Simulation summary

compound, case, functional, remark, result
a free-standing (001) film of 6 cation layers cut from tetragonal (P42/nmc) ZrO2, "indexed on a 3.6 × 3.6 × 5.2 Å cell, with 1 × (O added as a peroxide) on each face per 26 Å² cell", LDA on r2SCAN+rVV10 geometries, not checked against measurements, "surface formation energy (mean of both faces, relative to the crystal and free O2 at 0 K) 1.38 J m⁻²; energy with respect to the bulk monoclinic (P21/c) phase and isolated O2 at 0 K 425.8 meV per cation; parent bulk phase energy with the monoclinic (P21/c) bulk set to zero 54.7 meV per cation; E_ads per O bound as peroxide (vs. bare film + O2, negative if favorable) -0.458 eV; abs(E_vac(top face) − E_vac(bottom face)) 0.00 eV"
electron-induced heterolytic cleavage SiHFI → SiHF⁺ + I⁻ in the gas phase, -, r2SCAN-D4//ωB97X-D3(BJ), not checked against measurements, "E_th (thermochemical, 0 K) 8.48 eV"
reaction HMe-amd* → Me-amd* + H* on Al/Co-terminated CoAl(110), "HMe-amd: N,N'-dimethylacetamidine, Me-amd: N,N'-dimethylacetamidinate", RPBE//rev-vdW-DF2, not checked against measurements, ΔE_rxn (species adsorbed separately) -0.80 eV
pristine Cu(111), "reaction Hf(OtBu)4 → C16H35HfO4* + H* (by C-H scission; Hf(OtBu)4 = tetrakis(tert-butoxo)hafnium) at a full inhibitor layer of butanethiol (bound by BuSH → C4H9S* + ½ H2; 6.1 per nm²), less one molecule per cell,, in-plane cell area 1.48 nm², pressure of the gas 10 Pa", transition-state theory on rev-vdW-DF2//r2SCAN+rVV10, "not checked against measurements; a surface atom is drawn up, over an unknown barrier; an unconfirmed saddle; with estimated vibrations", "Arrhenius activation energy E_a with the adsorbed state as initial state, T = 250 °C 2.45 eV; log10 of the rate constant from the adsorbed state in s⁻¹ at 250 °C -12.0; log k_b (base 10, backward reaction, s⁻¹) at 250 °C 6.8; log10 of the reaction probability at 250 °C -26.9"
"near-interfacial V_O defect with one N atom added, a-HfO2 on a-In3GaZn2O8", "d_int = 6.4 Å (in a-In3GaZn2O8, from interface #1)", HSE06, one site in one model, "net magnetic moment (spin only) in charge state +2 1 Bohr magnetons; shortest bond length of the N atom, to O, charge state +2 1.329 Å; q_IAO(N), charge state +2 -0.30 e; maximum on-site spin moment from Hirshfeld partitioning, on N, charge state +2 0.60 Bohr magnetons"
magnesium–zinc neutral-atom pair in isolation, "lowest-energy state found, zero impact parameter, as a function of c.m. collision energy", scalar-relativistic r2SCAN, not checked against measurements, classical turning point at 1000 eV 0.4457 Å; classical turning point at 3000 eV 0.2945 Å
gaseous CoCl2(OMe2)⁻, "triplet, in loosely held pieces, anion of: dichloro(dimethyl ether)cobalt", ωB97X-D3(BJ), -, Hirshfeld charge on Co -0.06 e; Hirshfeld charge per Cl atom -0.43 e; Hirshfeld N_α − N_β for the Co atom 1.93; Hirshfeld spin population on each Cl atom 0.04
untwisted double-layer WSe2 with staggered AbA BcB stacking order, "sites labeled bottom to top, uppercase for anions and lowercase for cations", LDA, not checked against measurements, "spacing of the atomic planes bounding the van der Waals gap 3.078 Å; out-of-plane potential difference (top minus bottom, in vacuum) -66.7 mV; interlayer shear mode frequency in the rigid-layer approximation 16.5 cm-1; rigid-layer breathing mode frequency 25.5 cm-1; E_VB(K) − E_(VB−1)(K) 78 meV; V_top − V_bottom (mean electrostatic potential at each layer's atoms) -63.8 mV"